Within HSE06-D3(BJ)//r2SCAN+rVV10, the reaction [C4H12NSi]* + Ru(C6H6)(chd) → [C4H12NSi]Ru(C6H6)* + chd (Ru(C6H6)(chd) = (benzene)(1,3-cyclohexadiene)ruthenium) at a full inhibitor layer of bis(dimethylamino)dimethylsilane (bound by SiMe2(NMe2)2 + H* → SiC4H12N* + C2H7N; 0.7 per nm²) on methylated amorphous SiO2 (a model of SiOCH), with 2.8 Si-CH3 and 1.4 OH per nm² (1.45 nm² cell) (remark: not checked against measurements; from a constrained structure, not a true saddle; one patch of a glass that a learned potential made; the products lie above the transition state; the slab may have a lower form) is found to have an apparent activation energy relative to the separated reactants of 1.82 eV.